Calculated properties

MACE-MPA-0 (machine-learned potential) predicts that Fe3CoPt2Ni2 (#47) has a B0 of 208 GPa.